Simulation summary

TiSiC2 (P63mc, hexagonal) by PBEsol (remark: without LO-TO splitting) => top optical phonon 796 cm⁻¹
Pt6FeMn (P4/mmm, tetragonal) by PBEsol => density 18.39 g/cm³, mean distance to the nearest neighbour 2.724 Å, lattice constant a 3.866 Å, lattice constant c 7.739 Å, mean distance from the Pt site to its 12 nearest neighbours 2.735 Å
La4LuSc3O12 (P-1), +2% uniaxial strain along [001] by PET-MAD-S 1.6 (machine-learned potential) => volume 13.7 Å³ per atom
CrLiAsCl (P3m1, trigonal) by PBE => net moment 0.75 μB per atom
PdSe (Fm-3m, cubic) by WC => bulk modulus 128 GPa
Mo2WNbS8 (Pmm2, orthorhombic), uniaxial [010] strain of -3%, laterally clamped by r2SCAN => density of states within about 0.4 eV of the Fermi level 0.226 states/eV per atom
ordered Ta0.5Nb0.5N (P3m1, trigonal) by MACE-MPA-0 (machine-learned potential) => bulk modulus 227 GPa
rutile VO2 (P42/mnm, tetragonal) by rev-vdW-DF2 => net moment 0.33 μB per atom
Fe4ZrSr (F-43m, cubic), external pressure of 16 GPa by revPBE => net moment 0.94 μB per atom
D022 Al3Hf by LAK => volume 17.3 Å³ per atom
ordered Sn0.5Ge0.5 (P63mc, hexagonal), (11-20)-plane biaxial strain: -1.2% by GFN1-xTB (tight binding) => energy relative to the unstrained cell 2.548 meV/atom, mean in-plane stress, positive in tension -1.234 GPa
Sc2AlN3 (I4/mmm) by SevenNet-0+D3(BJ) (machine-learned potential) (remark: without LO-TO splitting) => top optical phonon 718 cm⁻¹
Zr3N2O3 (Cmc21, orthorhombic), (001)-plane biaxial strain: -2.25% by PBE => hole mass (harmonic mean over directions) 1.618 m_e, energy relative to the unstrained cell 17.01 meV/atom, mean in-plane stress, positive in tension -8.268 GPa
VNbO4 (Cmmm), +1% uniaxial strain along [010] by PBE => lattice constant a 6.627 Å, lattice constant b 6.798 Å, lattice constant c 2.991 Å, density 5.123 g/cm³, mean distance to the nearest neighbour 2.000 Å, shortest distance from V to its first shell of neighbours 1.986 Å
NbSeSCl2, sheet, on the lattice of NbSeSBr2 by PBEsol => theoretical smallest direct gap 1.361 eV
Al3GaIn3Sb7 (R3m, rhombohedral) by PBE+D3 (remark: doubtful: it includes the strain energy of another functional's geometry) => energy of formation -0.12 eV per atom
Bi7Br3 (C2/m), at 3 GPa by PET-OMat-S (machine-learned potential) => volume 31.4 Å³ per atom
VGaSi2 (R3m, rhombohedral) by rev-vdW-DF2 => density of states within about 0.2 eV of the Fermi level 0.866 states/eV per atom, mean Fermi velocity 4.206 10⁵ m/s
Y2InGaO6 (P-6m2), +2.4% shear strain between [11-20] and [0001] by MACE-MPA-0 (machine-learned potential) => energy relative to the unstrained cell 2.103 meV/atom, shear stress 2.039 GPa
Sc3AlIn2N6 (P31m), on the lattice of Ga3AlIn2N6 by PBEsol => mean electron mass 0.28 electron masses
ordered Si0.5Ge0.5 (Cm, monoclinic) by PBEsol => volume 21.3 Å³ per atom
Fe2Cr3NaO8 (R-3m, rhombohedral) by r2SCAN => net moment 0.07 μB per atom
ordered YSc0.5In0.5N2 (Cm, monoclinic) by PET-OMAD-S (machine-learned potential) => energy of formation -1.39 eV per atom
ordered Hf0.2Zr0.8N (I4/m, tetragonal), uniaxial strain ∥ [001]: -1.5% by PBEsol => density of states within about 0.2 eV of the Fermi level 0.310 states/eV per atom, energy relative to the unstrained cell 5.335 meV/atom, uniaxial stress, positive in tension -9.661 GPa